Calculated properties

1. R-3m PdCoO2(01-12) on F-43m AlSb(110): r2SCAN+rVV10 with HSE06 band edges (remark: this method failed a lab check: a barrier's change between two metals on one substrate) Schottky barrier to the conduction band 0.867 eV, Schottky barrier to the valence band 0.687 eV
2. P6_3mc AlN(10-10) contacted by P6_3/mmc Pm(0001): r2SCAN+rVV10 with HSE06 band edges (remark: this method failed a lab check: a barrier's change between two metals on one substrate; 4f levels left out) Schottky barrier to the conduction band 2.37 eV, Schottky barrier to the valence band 3.27 eV
3. Im-3m Cr(100) on Pmn21 Ag3PS4(100): r2SCAN+rVV10 with HSE06 band edges (remark: this method failed a lab check: a barrier's change between two metals on one substrate) Schottky barrier to the conduction band 1.30 eV, Schottky barrier to the valence band 0.997 eV
4. Zr5Si3/CdSe(0001) stack: r2SCAN with HSE06 band edges (remark: this method failed a lab check: a barrier's change between two contacts on one III–V crystal; this method failed a lab check: a barrier's change between two nitrides or other such compounds on Si or Ge) Schottky barrier to the conduction band -0.376 eV, Schottky barrier to the valence band 1.79 eV
5. P4_2/mnm SnO2(101) contacted by P-3m1 Ta2C(01-11): r2SCAN+rVV10 with HSE06 band edges (remark: this method failed a lab check: a barrier's change between two metals on one substrate) Schottky barrier to the conduction band -0.216 eV, Schottky barrier to the valence band 3.07 eV
6. P6_3/mmc MoTe2(0001) contacted by P2_1/c MoO2(010): r2SCAN+rVV10 with HSE06 band edges (remark: this method failed a lab check: a barrier's change between two metals on one substrate) Schottky barrier to the conduction band 0.988 eV, Schottky barrier to the valence band 0.220 eV
7. F-43m AlSb(110) contacted by P6_3/mmc Hf(10-11): r2SCAN+rVV10 with HSE06 band edges (remark: this method failed a lab check: a barrier's change between two metals on one substrate) Schottky barrier to the conduction band 0.823 eV, Schottky barrier to the valence band 0.731 eV
8. P6_3mc AlN(10-10) contacted by Pm-3m ZrRu(110): r2SCAN+rVV10 with HSE06 band edges (remark: this method failed a lab check: a barrier's change between two metals on one substrate) Schottky barrier to the conduction band 2.76 eV, Schottky barrier to the valence band 2.89 eV
9. P-3m1 PdTe2(0001) on Fm-3m BaTe(100): r2SCAN+rVV10 with HSE06 band edges (remark: this method failed a lab check: a barrier's change between two metals on one substrate) Schottky barrier to the conduction band 1.36 eV, Schottky barrier to the valence band 0.686 eV
10. Ag/InAs(110) stack: r2SCAN with HSE06 band edges (remark: this method failed a lab check: a barrier's change between two contacts on one III–V crystal; this method failed a lab check: a barrier's change between two nitrides or other such compounds on Si or Ge) Schottky barrier to the conduction band -0.305 eV, Schottky barrier to the valence band 0.555 eV
11. I4_1/amd CaCrO4(110) contacted by P6_3/mmc NiSb(0001): r2SCAN+rVV10 with HSE06 band edges (remark: this method failed a lab check: a barrier's change between two metals on one substrate) Schottky barrier to the conduction band 0.299 eV, Schottky barrier to the valence band 3.26 eV
12. P-31m Li2ZrF6(10-11) contacted by P6_3/mmc Tm(0001), coincidence cell 2: r2SCAN+rVV10 with HSE06 band edges (remark: this method failed a lab check: a barrier's change between two metals on one substrate; 4f levels left out) Schottky barrier to the conduction band 1.07 eV, Schottky barrier to the valence band 7.92 eV